First-principles data

Calculations on a (100)-oriented GaAl₄As₅ surface (Imm2, no. 44) (4.1 Å thick) with GGA-PBE (remark: doubtful: the k-points may have missed a band edge, or a crossing of bands) yield an electron affinity (EA) of 3.7 eV.

Calculations on a 2D slab of WMoSSe₃ (Cm, no. 8) (1-layer) with HSE06@PBE (remark: doubtful) yield an electron affinity (EA) of 3.3 eV.